Simulation summary

RhSc2Si2 (P4/mbm) | the RPA on formation and cohesion (on PBEsol's orbitals) | formation energy in the random phase approximation: -0.99 eV atom⁻¹ | RPA cohesive energy: 5.26 eV atom⁻¹